Simulation summary

Q: What does DFT (r2SCAN) give for substitutional Ga at the SiO2/Si(110) interface, Si site, abrupt interface model (areal density 1.59 × 10¹⁴ cm⁻²) (remark: includes band bending; an idealized interface; this method failed its lab check)?
A: The dopant-induced potential step at the SiO2/Si interface (positive when SiO2 bands rise relative to Si) is 0.23 eV.